Computed values

When an In atom (bonded to 5 O; to 6 O without the defect; 2.87 Å from the defect) at an O vacancy with one H 4.1 Å away (charge -1; as H on metal; the missing O was bonded to 1 In and 2 Ga; the metals nearest to the vacant site are In at 1.6 Å, In at 1.6 Å, In at 2.9 Å, In at 3.2 Å and Ga at 3.5 Å) in amorphous indium gallium oxide with an atomic In:Ga ratio of 2:1 is calculated with r²SCAN (remark: not checked against measurements; a learned potential made the glass; metals trap two of the electrons, and in HSE06 such forms are almost never as stable as charge +1; without the cell's charged background, about 0.2 eV higher per unit of positive charge; with the core hole its sign may differ), the initial-state In 1s binding-energy shift (relative to its element's mean in the defect-free film) is 0.81 eV and the initial-state In 1s binding-energy shift (relative to the same atom without the defect) is 0.22 eV.
We ran r²SCAN on an In atom (bonded to 5 O; 3.64 Å from the defect) at interstitial H (charge -1; as a hydroxyl; nearest metals In at 2.4 Å, In at 2.5 Å, Zn at 2.6 Å, In at 2.7 Å and In at 2.8 Å) in amorphous indium zinc oxide with an atomic In:Zn ratio of 2:1 (remark: not checked against measurements; a learned potential made the glass; it may ionize in a larger cell; metals trap two of the electrons, and in HSE06 such forms are almost never as stable as charge +1; includes a lasting rearrangement of the glass; without the cell's charged background, about 0.2 eV higher per unit of positive charge; with the core hole its sign may differ) and found that its initial-state In 1s binding-energy shift (relative to its element's mean in the defect-free film) is -0.50 eV and its initial-state In 1s binding-energy shift (relative to the same atom without the defect) is 0.00 eV.
We ran r²SCAN on an In atom (bonded to 6 O; 2.40 Å from the defect) at interstitial H (charge +1; as a hydroxyl; nearest metals In at 2.4 Å, In at 2.4 Å, In at 2.5 Å, In at 2.7 Å and In at 3.5 Å) in amorphous In2O3 (remark: not checked against measurements; a learned potential made the glass; the structure isn't a minimum in HSE06; without the cell's charged background, about 0.2 eV higher per unit of positive charge; with the core hole its sign may differ) and found that its initial-state In 1s binding-energy shift (relative to its element's mean in the defect-free film) is 0.25 eV and its initial-state In 1s binding-energy shift (relative to the same atom without the defect) is 0.24 eV.
We ran r²SCAN on an In atom (bonded to 5 O; 2.69 Å from the defect) at interstitial H (charge -1; as a hydroxyl; nearest metals In at 2.6 Å, In at 2.7 Å, In at 2.8 Å, Zn at 3.2 Å and In at 3.2 Å) in amorphous InGaZnO_x (In/Ga/Zn molar ratio 4/1/1) (remark: not checked against measurements; a learned potential made the glass; it may ionize in a larger cell; metals trap two of the electrons, and in HSE06 such forms are almost never as stable as charge +1; without the cell's charged background, about 0.2 eV higher per unit of positive charge; with the core hole its sign may differ) and found that its initial-state In 1s binding-energy shift (relative to its element's mean in the defect-free film) is 0.59 eV and its initial-state In 1s binding-energy shift (relative to the same atom without the defect) is 0.23 eV.